crystal, system, method, remark, result
"hydroxylated hexagonal La2O3(0001), with 10.0 OH per nm²", "N atom (bonded to 2 H and C, and to La of the surface; donating 2 H bonds to O) of intact adsorbed aniline, coverage 0.83 per nm²", PBEsol ΔSCF on r2SCAN+rVV10 geometries, "its lab check passed, but had no case like this; one of several forms of this termination; the surface is metastable, as it has a lower form; a bond of the surface opens; a little less sure, as it converged slowly", "EB(N 1s) (adsorbate-free surface E_vac = 0, calibrated to one experimental line) 403.23 eV"
amorphous Ta2O5 with a surface OH density of 4.7 nm⁻², "N atom (in C8H26HfN4; bonded to 2 C and Hf; one of 2 alike) of reacted Hf(NMe2)4 (turned into C8H26HfN4 (with H2 from the slab, on O)), coverage 0.79 × 10¹⁴ cm⁻²", HSE06 ΔSCF on r2SCAN+rVV10 geometries, "its lab check passed, but had no case like this; one small patch, and a learned potential made the glass; the surface is metastable, as it has a lower form; other products may be lower", "EB(N 1s) (adsorbate-free surface E_vac = 0, calibrated to one experimental line) 402.78 eV"
TaN(001)/a-Al2O3/TaN(001) MIM structure with 4.8 added oxygen atoms per nm², N atom (bonded to 6 Ta at 2.18 to 2.29 Å; 3.2 Å from the defect's centre; 4.4 Å into the electrode from the electrode's outer plane) at an N vacancy (4.4 Å into the electrode from the electrode's outer plane) in a stack, LAK ΔSCF on r2SCAN geometries, "atoms' shifts narrowly missed their lab check; one small model of the interface; the stack has a lower, rebuilt form", "N 1s CEBE (zero at EF, scale calibrated to one measured line) 397.71 eV; N 1s core-level shift relative to the mean binding energy inside the defect-free electrode -0.39 eV"
"dimer-reconstructed Si0.5Ge0.5(100) bearing OH on Si and H on Ge in all dimers, in an alternating left-right pattern along the row", "N atom (in C8H26N4Sn; bonded to 2 C and Sn; accepting an H bond from O) of reacted Sn(NMe2)4 (turned into C8H26N4Sn (with H2 from the slab, on Ge)), coverage 0.82 × 10¹⁴ cm⁻²", r2SCAN ΔSCF on r2SCAN+rVV10 geometries, "its lab check passed, but had no case like this; one random arrangement of the alloy; other products may be lower", "EB(N 1s) (adsorbate-free surface E_vac = 0, calibrated to one experimental line) 402.92 eV"
"bare, unpassivated (-111) surface of the monoclinic polymorph of ZrO2", "N atom (bonded to 3 C, and to Zr of the surface) of intact adsorbed NMe3, coverage 0.75 × 10¹⁴ cm⁻²", HSE06 ΔSCF on r2SCAN+rVV10 geometries, "its lab check passed, but had no case like this", "EB(N 1s) (adsorbate-free surface E_vac = 0, calibrated to one experimental line) 405.43 eV"
"bare, unpassivated (-111) surface of the monoclinic polymorph of HfO2", "N atom (in C6H18N3Zr; bonded to 2 C and Zr) of the adsorbed product of the step Zr(NMe2)4 → Zr(NMe2)3* + NMe2*, coverage 0.76 × 10¹⁴ cm⁻²", PBEsol ΔSCF on r2SCAN+rVV10 geometries, "its lab check passed, but had no case like this; the product may have lower forms", "EB(N 1s) (adsorbate-free surface E_vac = 0, calibrated to one experimental line) 403.23 eV"
adsorbate-free β-Si3N4(0001), "N atom (bonded to N and O) of intact adsorbed N2O, coverage 0.67 × 10¹⁴ cm⁻²", HSE06 ΔSCF on r2SCAN+rVV10 geometries, "its lab check passed, but had no case like this; the surface is metastable, as it has a lower form; less sure, as electrons probably drifted into a level that the hole pulls down", "EB(N 1s) (adsorbate-free surface E_vac = 0, calibrated to one experimental line) 406.93 eV; N 1s relative binding energy (substrate line set to zero) 4.28 eV"
bare W(110), "N atom (bonded to 2 H, and to 2 W of the surface) of intact adsorbed NH2, coverage 0.88 per nm²", RPBE ΔSCF on r2SCAN+rVV10 geometries, "its lab check passed, but had no case like this; at best metastable, as a reacted form is lower", BE(N 1s) relative to the Fermi edge with single-line experimental calibration 398.25 eV